Calculated properties

CoCuSi2 (cobalt copper silicide) (Pmc2_1), (010) face, 11.5 Å thick layer / DFT-LDA / work function: 4.10 eV
FeNiB2 (iron nickel boride) (Pmc2_1), (010) face, 7.8 Å thick layer / GGA-PBEsol / work function: 5.17 eV
(001) W3Ge2Si4 surface (C2/m), 4.5 Å thick layer / GGA-PBE / work function: 4.82 eV
(110) intermetallic Fe3Co2Ni surface (P4/mmm), 6.1 Å thick layer / GGA-PBEsol / work function: 4.75 eV
(111) fluorite-type nickel disilicide surface, 9.4 Å thick layer / AM05 / work function: 4.49 eV [experiment: NiSi2 (Fm-3m): work function = 5.03 eV]
PtNiSi (platinum nickel silicide) (P3m1), (11-20) face, 7.8 Å thick layer / RPBE / work function: 4.66 eV
(11-20) NbMoCN surface (P3m1), 4.4 Å thick layer / r2SCAN meta-GGA / work function: 3.95 eV
(101) L10 PdZn surface, 13.3 Å thick layer / DFT-LDA / work function: 5.00 eV
ZrTi4N5 (zirconium titanium nitride) (Immm), (001) face, 7.6 Å thick layer / optB88-vdW / work function: 3.38 eV
TaNiSi2 (tantalum nickel silicide) (Pmn2_1), (100) face, 8.2 Å thick layer / GGA-PBEsol / work function: 4.37 eV
Te (tellurium) (P3_121), (0001) face, 4.0 Å thick layer / DFT-LDA / work function: 4.29 eV [experiment: Te (P3121): work function = 4.8 eV (approximate value)]
C49 TiSi2 (Cmcm), (100) surface, 3.5 Å film / r2SCAN meta-GGA / work function: 4.46 eV [experiment: TiSi2 (Fddd): work function = 3.95 eV]